Calculated properties

- Ge2Pb3Te5 in R-3m, no. 166: DFT (PBEsol) enthalpy of formation -0.2 eV atom⁻¹
- BiO2ScTe in I4mm, no. 107, under biaxial strain of -3% in the (110) plane, other dimensions fixed: GW (G0W0 from PBE) computed bandgap energy 1.6 eV
- 2H-AlCuO2 in P6_3/mmc, no. 194, under biaxial strain of +2% in the (0001) plane, other dimensions fixed: SCAN computed bandgap energy 2.2 eV
- N4Sn3 in P31c, no. 159: DFT (PBE) enthalpy of formation 0.4 eV atom⁻¹